Simulation summary

amorphous HfO2 with 6.7 OH per nm², MoCl5 adsorbed on a full inhibitor layer of trimethoxy(propyl)silane (bound by Si(nPr)(OMe)3 + H* → SiC5H13O2* + CH4O; 2.5 per nm²), 1.19 nm² cell by r2SCAN+rVV10 (remark: not checked against measurements; one patch of a glass that a learned potential made) -> non-dissociative adsorption energy (negative if bound) -0.65 eV